{"compound": "B2 AlRh", "system": "biaxially strained by -2% in the (110) plane", "method": "CHGNet 0.3.0 (machine-learned potential)", "average volume per atom [Å³ per atom]": 13.3}
{"compound": "AsB2P", "space_group": "P-4m2", "system": "under 16 GPa", "method": "r2SCAN", "average volume per atom [Å³ per atom]": 11.6}